We ran r2SCAN meta-GGA on the (110) surface of Sc2IrCo (Fm-3m) (6.7 Å film) (remark: doubtful) and found that its magnetic moment is 0.15 μ_B/atom. We ran HISS on CrFe<sub>5</sub>Ni<sub>6</sub> intermetallic (C2/m) and found that its magnetic moment is 1.80 μ_B/atom. We ran PBEsol+SOC on the (110) facet of Ti<sub>3</sub>Au<sub>5</sub> intermetallic (P4/mmm) (4.8 Å slab) and found that its magnetic moment is 0.37 μ_B/atom. We ran HSE06 hybrid DFT on the (311) facet of Mn<sub>3</sub>Pt intermetallic (Pm-3m) (6.5 Å slab) (remark: doubtful: the result may owe much to the strain of another method's geometry) and found that its magnetic moment is 3.25 μ_B/atom. When Mg<sub>2</sub>NiS<sub>2</sub>O<sub>2</sub> (Cmmm) is calculated with PBEsol+U, the magnetic moment is 0.22 μ_B/atom. We ran DFT (PBEsol) on the (100) facet of Sr<sub>2</sub>RuCuO<sub>6</sub> (strontium ruthenium copper oxide) (I4/m) (7.9 Å slab) and found that its magnetic moment is 0.15 μ_B/atom. We ran r2SCAN meta-GGA on a (10-11) surface slab of CoPt<sub>4</sub> intermetallic (parent-cubic {733} orientation, thickness of about 7 Å, with replacement of the outermost platinum by nickel) and found that its magnetic moment is 0.69 μ_B/atom. When the (110) surface of NbMnIrAl (F-43m) (6.4 Å film) is calculated with DFT (PBEsol), the magnetic moment is 0.50 μ_B/atom.